When SrCa2SSe2 (Immm) is calculated with DFT (PBEsol), the static permittivity is 12.1.

We ran vdW-DF-cx on orthorhombic TiZnAl (#71) and found that its density of states within about 0.2 eV of the Fermi level is 0.401 states/eV per atom.

When chalcopyrite MgSiAs2 is calculated with SCAN+rVV10 (remark: doubtful: it includes the strain energy of another functional's geometry), the energy of formation is -0.38 eV per atom.

When In4N3P (P-43m) is calculated with DFT (PBEsol), the volume is 17.7 Å³ per atom.

When Ba2LuPO6 (Fm-3m) (+1.6% biaxial strain in the (001) plane, other dimensions held) is calculated with optPBE-vdW (remark: without LO-TO splitting), the top optical phonon is 684 cm⁻¹.

We ran HSE12 on tetragonal Li2InAlTe4 (#82) and found that its elastic Debye temperature is 185.3 K.

When tetragonal PdNi2Ga (#123) is calculated with DFT (PBEsol) (remark: without LO-TO splitting), the top optical phonon is 267 cm⁻¹.

We ran DFT (PBEsol) on tetragonal KBiSn2O6 (#99) (remark: without LO-TO splitting) and found that its top optical phonon is 737 cm⁻¹.

When orthorhombic LuSbO4 (#65) is calculated with mBJ, the mean electron mass is 0.37 electron masses.

We ran HSE06 hybrid DFT on Pb2MgSnTe4 (P4mm) (on the lattice of Pb2CdSnTe4) and found that its calculated band gap is 0.52 eV.

We ran r2SCAN+rVV10 on tetragonal PtRhAl2 (#119) and found that its density of states within about 0.2 eV of the Fermi level is 0.389 states/eV per atom, its mean Fermi velocity is 6.047 10⁵ m/s, its Drude plasma energy (mean over directions) is 5.575 eV, its Drude plasma energy (in the basal plane) is 5.953 eV, its Drude plasma energy (along c) is 4.731 eV and its resistivity times mean free path, ρλ (mean over directions) is 10.80 10⁻¹⁶ Ω m².

We ran r2SCAN meta-GGA on tetragonal TiTaNbAl5 (#123) and found that its resistivity at 300 K is 16.9 μΩ cm.

We ran HSEsol on monoclinic Cd2HgSe3 (#9) (biaxial ε_∥ = -0.75%, (001) plane) and found that its calculated smallest direct gap is 0.867 eV, its energy relative to the unstrained cell is 0.906 meV/atom and its mean in-plane stress, positive in tension is -0.696 GPa.

When hexagonal V2CGe (#194) (at a pressure of 6 GPa) is calculated with MS-B86bl, the calculated band gap is 0.00 eV. Experimentally, V2CGe (MAX phase, P63/mmc) at ambient pressure has a band gap of 0 eV (a metal, no gap).

We ran r2SCAN+D3(BJ) on rhombohedral LuHBr (#166) (same cell size and shape as LuHCl) and found that its density of states within about 0.2 eV of the Fermi level is 0.117 states/eV per atom.

We ran HSE06 hybrid DFT on marcasite-type FeSe2 (Pnnm) and found that its calculated band gap is 1.63 eV. As measured, FeSe2 (Pnnm) has a band gap of 0.9 eV.

When MgRh2Si (P4/mmm) is calculated with r2SCAN meta-GGA, the energy of formation is -0.79 eV per atom.

When trigonal In5GaP5As (#156) (biaxial ε_∥ = +2%, (11-20) plane) is calculated with GFN1-xTB (tight binding), the energy relative to the unstrained cell is 7.061 meV/atom and the mean in-plane stress, positive in tension is 2.199 GPa.

We ran N12 on triclinic PbB2ZrS3O3 (#1) (remark: doubtful: it includes the strain energy of another functional's geometry) and found that its energy of formation is -1.61 eV per atom.

When orthorhombic SrCaSb2O4Cl2 (#38) is calculated with DFT (PBEsol), the shear modulus (Hill average) is 20.30 GPa, the Young's modulus (Hill average) is 54.14 GPa, the Poisson's ratio (Hill average) is 0.334, the longitudinal speed of sound in a polycrystal is 4.134 km/s and the transverse speed of sound in a polycrystal is 2.064 km/s.

We ran mBEEF on orthorhombic Mg4BiSbAs2O12 (#38) and found that its energy of formation is -2.15 eV per atom.

When monoclinic Ca2Ga4Se7S (#6) is calculated with r2SCAN meta-GGA (remark: doubtful), the hole mass (harmonic mean over directions) is 0.644 m_e.

When trigonal NiRhAl2 (#156) (same cell size and shape as NiCuAl2) is calculated with OFR2, the density of states within about 0.2 eV of the Fermi level is 0.606 states/eV per atom and the mean Fermi velocity is 3.956 10⁵ m/s.

We ran r2SCAN meta-GGA on NaSrBi (F-43m) and found that its energy of formation is -0.87 eV per atom.